DFT results

When the sublimation Al2(C8H15N2)2(Et)4(s) → Al2(C8H15N2)2(Et)4(g) (C8H15N2 has SMILES CCC(C)N=C1CCC[N-]1) (molecular crystal, space group P21/c, 2 formula units per primitive cell) is calculated with r²SCAN+rVV10//rev-vdW-DF2 (remark: the same calculation in rev-vdW-DF2 missed its lab check on differences between like compounds), the sublimation enthalpy at 298 K is 164.6 kJ/mol.
We ran r²SCAN-D4//rev-vdW-DF2 on the sublimation 1/2 Li2(hmds)2(C4H10O)2(s) → LiC10H28NOSi2(g) (C4H10O has SMILES CCOCC) (molecular crystal, space group P-4n2, 2 formula units per primitive cell) (remark: the same calculation in rev-vdW-DF2 missed its lab check on differences between like compounds) and found that its sublimation enthalpy at 298 K is 143.1 kJ/mol.